Simulation summary

According to TM, Ga on the B site in CuBSSe in I2_12_12_1, #24 (substitution level 1/10) (remark: doubtful: it includes the strain energy of another functional's geometry) has an energy of substitution of -0.66 eV.